Computed values

formula & symmetry & system & method & remark & result \\
\hline
gas-phase reaction Si(iPr)(OMe)3 → SiH(OMe)3 + propene & - & - & CCSD(T)//PBE0-D3(BJ) & not checked against measurements & enthalpy change of the reaction at 298 K 118.1 kJ mol⁻¹ \\
S/Ni(111) with 9.6 S atoms nm⁻² adsorbed on the originally clean surface & - & 0.62 nm² cell & r²SCAN+rVV10 & a rebuilt layer, which a real surface needn't reach; its electronic state is in doubt & ⟨q$_{Bader}$⟩ before modification, surface Ni sites taking up 1 added S 0.02 e; mean net atomic charge (Bader) after modification, surface Ni with 1 added S neighbours 0.10 e; d$_{bb}$(Ni–Ni), mean over intact back bonds, before modification, surface Ni bonded to 1 added S 2.449 Å; mean Ni–Ni back-bond length after modification, intact back bonds of surface Ni bonded to 1 added S 2.465 Å \\
non-polar orthorhombic (Pbcn) ZrO2 with Sn on 25% of the cation sites & - & stress-free, one quasi-random Zr24Sn8O64 cell & HSE06 on r²SCAN+rVV10 geometries & not checked against measurements & HOMO offset relative to the polar orthorhombic Pca2_1 phase, with levels aligned at the anions -0.27 eV; E$_{CBM}$ − E$_{CBM}$(polar Pca21 phase), aligned at the anions 0.22 eV \\
3C-SiC & #216 & point defect Sc$_{\mathrm{C}}$, charge +1, Sc relaxed off the site, like an interstitial beside a vacancy, no free-carrier scattering, 1e20 defects/cm³ & HSE06 (partly with r²SCAN force constants) + T-matrix and Boltzmann transport & the same calculation in r2SCAN missed its lab check on dopants that give free carriers; may not be converged in the phonon mesh; from a small supercell, whose images affect the defect strongly & lattice thermal conductivity at 300 K with defect scattering from the mass difference only 330 W/m-K \\